crystal of ZnO grown at anion share 0.94 and a temperature of 1000 °C, with lithium doping of 10^15.4 per cm³ / HSE (33% exact exchange) defect energies in mass-action equations / electronic chemical potential μ<sub>e</sub> at T = 300 K 0.444 eV / base-10 logarithm of the equilibrium solubility in cm⁻³ 20.06 / chemical-potential supersaturation -1.18 eV
GeO<sub>2</sub> grown in a hydrogen ambient (10^0 bar, 1000 °C, anion share 1) with Al at a doping level of 10^15.1 cm⁻³ and given a post-growth anneal at 1000 °C / HSE (33% exact exchange) defect energies in mass-action equations (remark: hydrogen from H2 or its compound with the anion, whichever gives it the lower chemical potential) / electronic chemical potential μ<sub>e</sub> at T = 300 K 0.513 eV / chemical-potential supersaturation -1.67 eV